compound	symmetry	functional	Vzz at the Ca nucleus [×10²¹ V/m²]	(Vxx − Vyy)/Vzz at the Ca site	Ca quadrupolar coupling constant CQ (absolute value) [MHz]	highest nuclear quadrupole resonance frequency of calcium [MHz]	Vzz at the Ni nucleus [×10²¹ V/m²]	(Vxx − Vyy)/Vzz at the Ni site
As₂CaNiRh	#129	r²SCAN	-0.13	0.00	0.125	0.027	-0.64	0.00